With GGA-PBEsol, we obtain for CoTe4Zn3 (P-42m, #111) an elastic Debye temperature of 219.7 K.
With GGA-PBEsol, we obtain for HfS4Ti (Imma, #74) an elastic Debye temperature of 309.8 K.
With GGA-PBEsol, we obtain for rubidium aluminate (RbAlO2) (I-42d, #122) an elastic Debye temperature of 379.1 K.
With GGA-PBEsol, we obtain for CaPdTe (P-6m2, #187) an elastic Debye temperature of 219.2 K.
With GGA-PBEsol, we obtain for NaAlSn2O6 (R3) an elastic Debye temperature of 569.0 K.
With GGA-PBEsol, we obtain for Co2NiZr2 (Immm, #71) an elastic Debye temperature of 288.1 K.
Calculations on AlAs2In2N (P3m1, #156) with GGA-PBEsol yield an elastic Debye temperature of 284.0 K.
With GGA-PBEsol, we obtain for TiIr2 (Cmmm) an elastic Debye temperature of 407.2 K.
With GGA-PBEsol, we obtain for Ag2ZnI4 (P-42m) an elastic Debye temperature of 116.4 K.
Calculations on Ga5InSb6 (Pmm2, #25) with GGA-PBEsol yield an elastic Debye temperature of 236.4 K.
Calculations on AgLa2Y (P4mm) with GGA-PBEsol yield an elastic Debye temperature of 183.4 K.
Calculations on LaLiNaScTe4 (P2/m, #10) with PET-OMat-S (machine-learned potential) yield an elastic Debye temperature of 194.9 K.